r²SCAN+rVV10 run on α-cristobalite SiO2(101) surface with 4.9 single silanol groups/nm², reaction O-AlH2(NEtMe2)* + H2O → O-AlH(OH)(NEtMe2)* + H2 (co-reactant's ligand exchange; following O-H* + AlH3(NEtMe2) → O-AlH2(NEtMe2)* + H2; the grafted Al is bonded to one O of the surface), periodic cell with a 1.63 nm² cross section (remark: this method missed its lab check on barriers) finished: E_a (from the adsorbed state) = 0.47 eV, energy of the transition state with respect to the infinitely separated reactants = -0.30 eV, reverse activation barrier E_a,r with respect to the adsorbed products = 1.41 eV